am-InGaZnO₄, In atom (neighbours O at 2.10, 2.11, 2.13 and 2.33 Å; H at 1.81 Å; nearest metal Ga at 2.91 Å; 1.81 Å from the defect) at interstitial H (charge -1; as H on metal; nearest metals In at 1.8 Å, In at 2.0 Å, Ga at 3.0 Å, Ga at 3.0 Å and In at 3.1 Å) by r2SCAN ΔSCF (remark: not checked against measurements; a learned potential made the glass; usually not the lowest form at this charge; includes a lasting rearrangement of the glass; without the cell's charged background, about 0.2 eV higher per unit of positive charge) → ΔBE(In 3d) relative to the In mean in the defect-free film 0.13 eV